First-principles data

## CoPt, thin film exposing the (001) face, t_film ≈ 9 Å, surface ∥ parent {10-10}_hex, Rh replacing the outermost Pt
PW91 results
average DOS within approximately ±0.2 eV of the Fermi level: 1.185 states/eV per atom
spin polarisation of the electronic states near the Fermi level: -46.72 %
maximum local spin moment: 1.947 μB